Q: What does r2SCAN ΔSCF on r2SCAN+rVV10 geometries give for a C atom (in C2H6N; bonded to 3 H and N; one of 2 alike) of reacted SiH(NMe2)3 (split into C4H13N2Si (on Hf and O) and C2H6N (on Hf)) on clean (001)-oriented monoclinic HfO2 surface (coverage 0.95 per nm²) (remark: not checked against measurements; the surface is metastable, as it has a lower form; other products may be lower)?
A: The core-level C 1s binding-energy shift (relative to C bonded to 3 H and N in gaseous SiH(NMe2)3) is -0.50 eV, the initial-state part of the C 1s shift (relative to C bonded to 3 H and N in gaseous SiH(NMe2)3) is 0.68 eV and the final-state (screening) part of the C 1s shift (relative to C bonded to 3 H and N in gaseous SiH(NMe2)3) is -1.18 eV.